Calculated properties

S8Se2Zr5 (space group P-3m1, trigonal), in the Sn5S8Se2 lattice by PBE+D3(BJ) → calculated VBM–CBM gap 0.48 eV